Crystal & Space group & Theory & Remark & Calculated E$_{g}$ [eV] & experimental value \\
\hline
SiC & Pnnm & DFT (PBEsol) & doubtful: the gap is so narrow that the bands may be crossed or inverted & 0.14 & SiC (phase not stated): band gap 3.25 eV \\